Simulation summary

defect chalcopyrite CdIn2Se4; DFT-PBE; volume: 30 Å³ per atom